Computed values

Formula, System, Functional, Remark, Result
"the aqueous oxidation of the Si-Si bond of Si(OH)-Si at a corner of a ten-atom cage cut from silicon and capped with H, as on a (111) face (a cluster model of silicon) by H2O2", "3 further explicit waters, etchant at 1 mol/L, multistep oxidation", ωB97M-V/C-PCM//B3LYP-D4, "this method missed its lab check; in ωB97M-V/SMD it lies below a neighboring minimum, so is no barrier from that side", "G_rel of the Si–O bond-forming, H-transfer transition state TS1 (25 °C, zero at separated reactants) 83.8 kJ/mol"
HF-promoted aqueous hydrolysis of SiH3-Br at the Si-Br bond, "3 further explicit waters, etchant at 1 mol/L, associative path", ωB97M-V/C-PCM//B3LYP-D4, "this method missed its lab check; no saddle was found, so a constrained structure stands in for it", "ΔG_TS1 relative to the sum of the isolated reactants (Si–O bond making, T = 25 °C) 33.1 kJ/mol"
aqueous cleavage of the Si-N bond of Si(SiH3)(NH2)2-NHSiH3 (a cluster model of silicon-rich nitride) by H3PO4, "3 further explicit waters, etchant at 1 mol/L, associative path", ωB97M-V/SMD//B3LYP-D4, "this method missed its lab check; no saddle was found, so a constrained structure stands in for it", "G_rel of the Si–O bond-forming, H-transfer transition state TS1 (25 °C, zero at separated reactants) 15.7 kJ/mol; ΔG(isolated reactants → Si–N cleavage TS4) at 25 °C -22.8 kJ/mol"
cleavage of the Ge-H bond in GeH(GeH3)2-H (Ge cluster model) by aqueous OH⁻, "3 further explicit waters, etchant at 1 mol/L, direct path with no adduct", ωB97M-V/C-PCM//B3LYP-D4, "this method missed its lab check; no saddle was found, so a constrained structure stands in for it", "TS1 Gibbs energy minus the sum of the isolated reactant Gibbs energies (Ge-O formation, Ge-H scission, T = 25 °C) 134.0 kJ/mol"
hydrolysis of the B–N bond in the SiBN cluster model B(OH)2-NHSiH3 by H2O in aqueous solution, "3 further explicit waters, in pure water, associative path", r²SCAN-D4/SMD//B3LYP-D4, "this method missed its lab check; in ωB97M-V/SMD it lies below a neighboring minimum, so is no barrier from that side", "ΔG_TS1 relative to the sum of the isolated reactants (B–O bond making, T = 25 °C) 61.9 kJ/mol"
water attack in the aqueous phase that breaks the Si–Si bond of SiH2-Si on a (100)-type edge of a ten-atom silicon cage passivated with hydrogen, "3 further explicit waters, in pure water, direct path with no adduct", r²SCAN-D4/SMD//B3LYP-D4, "this method missed its lab check; no saddle was found, so a constrained structure stands in for it", "Gibbs energy of the first transition state relative to the separated reactants (Si-O forms, Si-Si breaks and 2 H transfers, 25 °C) 120.3 kJ/mol"
"SiH2(GeH3)-GeH3 + H2O2 reaction in water (Si–Ge bond oxidation, cluster model of SiGe)", "3 further explicit waters, etchant at 1 mol/L, multistep oxidation", ωB97M-V/C-PCM//B3LYP-D4, "this method missed its lab check; in ωB97M-V/SMD it lies below a neighboring minimum, so is no barrier from that side", "first transition-state Gibbs energy referenced to infinitely separated reactants (silicon–oxygen bond formation and 2 hydrogen transfers, 25 °C) 106.7 kJ/mol"
F⁻-induced Si–C bond rupture in SiF3-CH2SiH3 (a molecular model of SiC or SiCO) in aqueous media, "3 further explicit waters, etchant at 1 mol/L, associative path", LC-ωPBE-D3(BJ)/SMD//B3LYP-D4, "this method missed its lab check; no saddle was found, so a constrained structure stands in for it; in ωB97M-V/SMD it lies below a neighboring minimum, so is no barrier from that side", "ΔG_TS1 relative to the sum of the isolated reactants (Si–F bond making, T = 25 °C) 33.3 kJ/mol"
the aqueous cleavage of the Si-N bond of SiF3-N(SiH3)2 (a cluster model of silicon nitride) by OH⁻ with N(CH3)4⁺, "3 further explicit waters, etchant at 1 mol/L, its parts already together, associative path", ωB97M-V/SMD//B3LYP-D4, "this method missed its lab check; no saddle was found, so a constrained structure stands in for it", "G_rel of the Si–O bond-forming, H-transfer transition state TS1 (25 °C, zero at separated reactants) 27.4 kJ/mol"
"reaction GeH2F-GeH3 + HF2⁻ (Ge-Ge cleavage, aqueous, Ge cluster model)", "3 further explicit waters, etchant at 1 mol/L, associative path", ωB97M-V/SMD//B3LYP-D4, "this method missed its lab check; no saddle was found, so a constrained structure stands in for it", "ΔG_TS1 relative to the sum of the isolated reactants (Ge–F bond making, T = 25 °C) 32.4 kJ/mol"
aqueous cleavage of the Si-Si bond of Si(OSiH3)(SiH3)(OH)-SiH3 (a cluster model of silicon with oxygen) by HF, "3 further explicit waters, etchant at 1 mol/L, associative path", ωB97M-V/C-PCM//B3LYP-D4, "this method missed its lab check; in ωB97M-V/SMD it lies below a neighboring minimum, so is no barrier from that side", "first transition-state Gibbs energy referenced to infinitely separated reactants (silicon–fluorine bond formation and 2 hydrogen transfers, 25 °C) 58.7 kJ/mol"
the aqueous cleavage of the Si-O bond of Si(OH)3-OTi(OH)3 (a cluster model of a silicate of Ti) by water, "3 further explicit waters, in pure water, associative path", LC-ωPBE-D3(BJ)/SMD//B3LYP-D4, "this method missed its lab check; in ωB97M-V/SMD it lies below a neighboring minimum, so is no barrier from that side; includes the metal's uptake of water; the metal may hold too few waters; forms with a further bridge, which can be much lower, were left out", "G_rel of the Si–O bond-forming, H-transfer transition state TS1 (25 °C, zero at separated reactants) 58.5 kJ/mol; free energy of the second transition state (Si–O bond breaking) relative to the isolated reactants at 25 °C 68.1 kJ/mol"